Relaxed structures from a DFT study of a free-standing (110) film of 4 cation layers cut from rutile (P42/mnm) SnO2; 2×1 cell, with 4 HF taken up on each face per 43 Å² cell

They can include metastable forms, forms that only their symmetry keeps from distorting, and reference structures, such as a clean host or a free molecule. Many lattices were held, and may come from another functional. Learned potentials proposed many of the starting structures, and made any amorphous part.

A film (8 F, 8 H, 32 O and 16 Sn atoms), relaxed in r2SCAN+rVV10:
64
Lattice="6.4011 0 0 0 6.7145 0 0 0 30.3" pbc="T T F"
F 0.951 1.864 7.009
F 4.151 1.864 7.008
H 0.621 1.017 7.336
H 3.821 1.017 7.336
H 0.104 2.882 7.993
H 3.304 2.882 7.993
F 3.193 6.639 8.126
F 6.394 6.639 8.126
O 3.19 3.419 8.816
O 6.391 3.419 8.816
O 1.589 1.285 10.082
O 4.789 1.285 10.082
Sn 1.589 3.333 10.13
Sn 4.789 3.333 10.13
Sn 3.19 6.677 10.101
Sn 6.391 6.677 10.101
O 1.593 5.379 10.167
O 4.793 5.379 10.166
O 3.187 3.329 11.421
O 6.388 3.329 11.421
O 3.188 0.015 12.161
O 6.389 0.015 12.161
Sn 1.588 0.003 13.462
Sn 4.788 0.003 13.462
O 1.587 2.057 13.48
O 4.787 2.057 13.48
Sn 3.187 3.359 13.479
Sn 6.387 3.359 13.479
O 1.587 4.663 13.463
O 4.787 4.663 13.463
O 3.188 0.002 14.77
O 6.388 0.002 14.77
O 3.186 3.364 15.531
O 6.387 3.364 15.531
Sn 3.187 0.005 16.822
Sn 6.388 0.005 16.822
O 1.587 1.31 16.834
O 4.787 1.31 16.834
Sn 1.586 3.365 16.839
Sn 4.786 3.365 16.839
O 1.587 5.418 16.826
O 4.787 5.418 16.825
O 3.186 3.375 18.14
O 6.386 3.375 18.14
O 3.187 6.699 18.88
O 6.387 6.699 18.88
O 1.581 2.033 20.139
O 4.782 2.033 20.139
Sn 3.184 3.332 20.2
Sn 6.385 3.331 20.2
O 1.585 4.654 20.214
O 4.786 4.654 20.214
Sn 1.585 6.702 20.171
Sn 4.786 6.702 20.171
O 3.184 0.073 21.485
O 6.384 0.073 21.484
F 3.181 3.304 22.176
F 6.383 3.303 22.176
H 3.069 6.252 22.309
H 6.271 6.252 22.309
H 2.538 4.391 22.962
H 5.746 4.392 22.965
F 2.204 5.237 23.288
F 5.414 5.238 23.292

A film (8 F, 8 H, 32 O and 16 Sn atoms), relaxed in r2SCAN+rVV10:
64
Lattice="6.4011 0 0 0 6.7145 0 0 0 30.8" pbc="T T F"
O 1.692 0.934 7.005
H 1.932 1.937 7.014
F 2.483 3.256 7.112
H 2.416 0.475 7.541
H 0.873 0.732 7.547
H 2.885 3.344 8.078
F 6.37 0.057 8.603
F 3.287 6.623 8.601
F 0.012 3.324 9.308
O 3.195 3.353 9.354
O 1.609 1.296 10.568
O 4.81 1.3 10.615
Sn 1.647 3.349 10.646
Sn 4.768 3.345 10.615
O 1.59 5.396 10.593
O 4.829 5.388 10.613
Sn 0.005 6.711 10.581
Sn 3.214 6.69 10.575
O 0.005 3.336 11.881
O 3.215 3.352 11.966
O 0.013 6.712 12.645
O 3.208 6.699 12.638
Sn 1.609 6.705 13.947
Sn 4.813 6.705 13.943
O 1.608 2.044 13.964
O 4.814 2.044 13.97
Sn 0.009 3.345 13.964
Sn 3.212 3.349 13.996
O 1.604 4.651 13.965
O 4.818 4.652 13.97
O 0.01 6.708 15.255
O 3.212 6.706 15.251
O 0.011 3.345 16.024
O 3.211 3.347 16.034
O 1.612 1.295 17.322
O 4.811 1.295 17.322
Sn 1.608 3.349 17.337
Sn 4.814 3.349 17.336
O 1.612 5.403 17.312
O 4.812 5.403 17.313
Sn 0.011 6.706 17.304
Sn 3.212 6.705 17.305
O 0.01 3.362 18.637
O 3.211 3.362 18.635
O 0.012 6.69 19.364
O 3.212 6.689 19.365
O 1.607 2.024 20.633
O 4.808 2.024 20.633
Sn 0.009 3.322 20.699
Sn 3.21 3.322 20.694
O 1.61 4.645 20.706
O 4.811 4.645 20.706
Sn 1.61 6.693 20.656
Sn 4.811 6.693 20.656
O 0.008 0.065 21.969
O 3.209 0.064 21.969
F 0.01 3.302 22.673
F 3.211 3.302 22.669
H 3.096 6.249 22.798
H 6.296 6.25 22.798
H 2.586 4.395 23.464
H 5.785 4.396 23.467
F 2.26 5.243 23.794
F 5.459 5.244 23.795

A film (8 F, 8 H, 32 O and 16 Sn atoms), relaxed in r2SCAN+rVV10:
64
Lattice="6.4011 0 0 0 6.7145 0 0 0 30.5" pbc="T T F"
F 2.254 1.866 6.999
F 5.454 1.866 6.998
H 2.581 1.018 7.328
H 5.781 1.018 7.328
H 3.083 2.883 7.988
H 6.284 2.883 7.988
F 3.199 6.638 8.119
F 6.4 6.638 8.119
O 3.197 3.42 8.812
O 6.397 3.42 8.812
O 1.599 1.286 10.074
O 4.799 1.286 10.074
Sn 1.598 3.334 10.126
Sn 4.798 3.334 10.126
Sn 3.198 6.677 10.094
Sn 6.398 6.678 10.094
O 1.595 5.379 10.161
O 4.796 5.379 10.161
O 3.2 3.329 11.417
O 6.4 3.328 11.417
O 3.198 0.017 12.153
O 6.399 0.017 12.153
Sn 1.598 0.003 13.453
Sn 4.799 0.003 13.453
O 1.6 2.057 13.476
O 4.799 2.057 13.476
Sn 3.199 3.36 13.475
Sn 6.4 3.358 13.475
O 1.598 4.663 13.456
O 4.8 4.663 13.456
O 6.399 0.002 14.76
O 3.199 6.71 14.76
O 3.199 3.374 15.526
O 6.399 3.368 15.526
Sn 3.199 0.004 16.81
Sn 6.399 0.016 16.81
O 1.604 1.314 16.815
O 4.794 1.314 16.816
Sn 1.598 3.368 16.833
Sn 4.799 3.368 16.833
O 1.593 5.422 16.823
O 4.804 5.422 16.823
O 3.198 3.38 18.135
O 6.399 3.352 18.135
O 6.399 0.039 18.866
O 3.198 6.703 18.866
Sn 1.598 0.012 20.159
Sn 4.798 0.012 20.158
O 1.618 2.059 20.177
O 4.777 2.06 20.176
Sn 6.398 3.34 20.195
Sn 3.198 3.398 20.195
O 1.577 4.679 20.173
O 4.819 4.679 20.173
O 6.398 0.088 21.469
O 3.198 6.649 21.469
F 6.397 3.29 22.172
F 3.198 3.454 22.172
H 3.195 0.465 22.32
H 6.389 6.274 22.321
H 3.186 2.305 23.068
H 6.366 4.437 23.069
F 3.181 1.437 23.5
F 6.352 5.305 23.502

A film (8 F, 8 H, 32 O and 16 Sn atoms), relaxed in r2SCAN+rVV10:
64
Lattice="6.4011 0 0 0 6.7145 0 0 0 30.3" pbc="T T F"
F 0.986 4.834 6.997
F 4.185 4.833 6.996
H 0.657 5.681 7.327
H 3.857 5.68 7.327
H 0.142 3.821 7.986
H 3.343 3.82 7.986
F 0.027 0.056 8.12
F 3.228 0.055 8.12
O 0.029 3.287 8.812
O 3.229 3.286 8.812
Sn 0.028 0.028 10.096
Sn 3.228 0.028 10.096
Sn 1.627 3.372 10.126
Sn 4.828 3.372 10.126
O 1.627 5.42 10.08
O 4.827 5.42 10.08
O 1.631 1.326 10.157
O 4.831 1.326 10.158
O 0.025 3.377 11.417
O 3.226 3.377 11.417
O 0.026 6.696 12.157
O 3.227 6.696 12.157
O 1.625 2.049 13.459
O 4.826 2.049 13.459
Sn 0.025 3.353 13.476
Sn 3.225 3.353 13.476
O 1.625 4.655 13.477
O 4.826 4.655 13.477
Sn 1.626 6.709 13.458
Sn 4.826 6.709 13.458
O 0.025 0.002 14.767
O 3.226 0.002 14.767
O 0.025 3.342 15.529
O 3.225 3.342 15.529
O 1.624 1.295 16.837
O 4.825 1.295 16.837
Sn 1.625 3.349 16.838
Sn 4.826 3.349 16.838
O 1.624 5.403 16.818
O 4.825 5.403 16.818
Sn 0.024 6.706 16.819
Sn 3.224 6.706 16.819
O 0.025 3.363 18.139
O 3.226 3.363 18.139
O 0.024 6.682 18.878
O 3.224 6.682 18.878
O 1.629 2.018 20.138
O 4.829 2.018 20.138
Sn 0.026 3.317 20.2
Sn 3.227 3.317 20.2
O 1.625 4.639 20.216
O 4.826 4.639 20.216
Sn 1.625 6.687 20.17
Sn 4.826 6.687 20.17
O 0.027 0.058 21.484
O 3.227 0.058 21.484
F 0.025 3.288 22.175
F 3.225 3.287 22.175
H 0.14 6.239 22.31
H 3.341 6.239 22.31
H 0.646 4.38 22.971
H 3.845 4.379 22.971
F 0.972 5.226 23.304
F 4.171 5.226 23.304

A film (8 F, 8 H, 32 O and 16 Sn atoms), relaxed in r2SCAN+rVV10:
64
Lattice="6.4011 0 0 0 6.7145 0 0 0 30.5" pbc="T T F"
F 3.003 1.934 7.005
F 0.098 4.777 6.995
H 3.066 1.068 7.434
H 0.072 5.643 7.428
H 3.165 2.905 8.179
H 0.027 3.807 8.177
F 0.015 0.077 8.327
F 3.199 6.636 8.328
O 0.009 3.281 9.03
O 3.202 3.434 9.03
Sn 0.006 0.029 10.304
O 1.627 1.31 10.328
O 4.787 1.31 10.321
Sn 1.606 3.358 10.345
Sn 4.806 3.357 10.335
O 1.586 5.405 10.329
O 4.826 5.405 10.321
Sn 3.206 6.686 10.304
O 0.003 3.333 11.633
O 3.209 3.383 11.633
O 0.004 0.014 12.365
O 3.207 6.701 12.365
Sn 1.606 0.001 13.665
Sn 4.806 0.001 13.667
O 1.611 2.055 13.677
O 4.801 2.055 13.681
Sn 0.005 3.352 13.689
Sn 3.207 3.364 13.689
O 1.601 4.661 13.68
O 4.812 4.662 13.683
O 0.006 0.008 14.974
O 3.205 0.001 14.974
O 0.006 3.351 15.739
O 3.206 3.358 15.739
Sn 0.005 0.001 17.025
O 1.606 1.304 17.041
O 4.805 1.304 17.04
Sn 1.606 3.359 17.047
Sn 4.806 3.359 17.046
O 1.604 5.413 17.028
O 4.807 5.413 17.027
Sn 3.205 6.714 17.025
O 0.006 3.371 18.347
O 3.207 3.372 18.347
O 0.004 6.694 19.083
O 3.205 6.693 19.083
O 1.609 2.029 20.343
O 4.81 2.029 20.343
Sn 0.006 3.327 20.406
Sn 3.207 3.328 20.406
O 1.606 4.65 20.421
O 4.806 4.65 20.421
Sn 1.606 6.698 20.374
Sn 4.807 6.698 20.374
O 0.007 0.069 21.688
O 3.208 0.069 21.687
F 0.005 3.299 22.382
F 3.205 3.299 22.382
H 0.121 6.25 22.514
H 3.321 6.25 22.514
H 0.63 4.391 23.174
H 3.83 4.391 23.175
F 0.957 5.237 23.504
F 4.157 5.238 23.505

A film (8 F, 8 H, 32 O and 16 Sn atoms), relaxed in r2SCAN+rVV10:
64
Lattice="6.4011 0 0 0 6.7145 0 0 0 31" pbc="T T F"
O 4.709 0.962 7
H 4.465 1.965 7.007
F 3.91 3.277 7.102
H 3.987 0.5 7.536
H 5.529 0.761 7.539
H 3.513 3.361 8.072
F 0.034 0.077 8.593
F 3.118 6.636 8.591
F 6.392 3.328 9.298
O 3.209 3.359 9.346
Sn 6.4 0.003 10.57
O 1.596 1.306 10.609
O 4.795 1.302 10.562
Sn 1.637 3.35 10.607
Sn 4.758 3.354 10.637
O 1.575 5.394 10.601
O 4.815 5.402 10.581
Sn 3.191 6.695 10.565
O 6.399 3.342 11.871
O 3.19 3.359 11.958
O 6.392 0.001 12.635
O 3.197 6.701 12.628
Sn 1.592 6.707 13.933
Sn 4.796 6.706 13.938
O 1.592 2.045 13.961
O 4.796 2.046 13.955
Sn 6.395 3.346 13.953
Sn 3.193 3.352 13.988
O 1.586 4.654 13.96
O 4.802 4.652 13.956
O 3.193 6.701 15.242
O 6.395 6.71 15.246
O 6.394 3.344 16.014
O 3.193 3.353 16.025
O 1.599 1.294 17.308
O 4.787 1.294 17.306
Sn 1.589 3.348 17.327
Sn 4.796 3.348 17.326
O 1.588 5.402 17.309
O 4.798 5.402 17.306
Sn 3.193 6.699 17.296
Sn 6.393 6.712 17.295
O 6.393 3.334 18.628
O 3.193 3.361 18.625
O 6.391 0.017 19.353
O 3.193 6.681 19.354
Sn 1.591 6.706 20.644
Sn 4.792 6.707 20.649
O 1.611 2.039 20.665
O 4.773 2.04 20.666
Sn 6.392 3.321 20.689
Sn 3.192 3.378 20.686
O 1.571 4.659 20.661
O 4.812 4.659 20.667
O 6.393 0.067 21.957
O 3.189 6.632 21.958
F 6.398 3.274 22.665
F 3.19 3.427 22.662
H 3.156 0.444 22.809
H 6.391 6.257 22.811
H 3.064 2.281 23.56
H 6.379 4.422 23.568
F 3.004 1.414 23.989
F 6.372 5.289 24
